When Pt(MeCp)Me3 adsorbed on bare monoclinic HfO2(001) (0.95 intact molecules per nm²) is calculated with r2SCAN+rVV10 (remark: partly dissociated, with a bond stretched by over 18%; the surface is metastable, as it has a lower form; a bond of the surface opens), the shortest C-Hf bond length between adsorbate and surface is 2.38 Å, the shortest Pt-O bond length between adsorbate and surface is 2.21 Å, the largest Pt-C bond length change, adsorbed minus free molecule is 1.946 Å and the maximum adsorption-induced C–C bond length change is -0.021 Å.